DFT results

| Formula | Space group | Case | Functional | Result | experiment |
|---|---|---|---|---|---|
| SrCaCu2P2 | P-3m1 | (11-20) facet, film 6.0 angstroms in thickness | DFT (PBEsol) | E_surf 1.20 J m⁻² | - |
| NaLa2TlSe2S2 | P2/m | - | DFT (PBEsol) | formation enthalpy -1.60 eV atom⁻¹ | - |
| BeZnTe2 | Pna2_1 | (010) facet, film 12.4 angstroms in thickness | DFT (r2SCAN) | E_surf 0.32 J m⁻² | - |
| JBW zeolite SiO2 | - | neutral silicon vacancy defect (site 1 of 2), simulation box of 36 atoms | DFT (LDA) | theoretical largest gap near EF 4.254 eV; theoretical energy separation between the highest filled and lowest empty states 0.056 eV | undoped SiO2 (phase not stated): band gap = 9.0 eV (300 K) |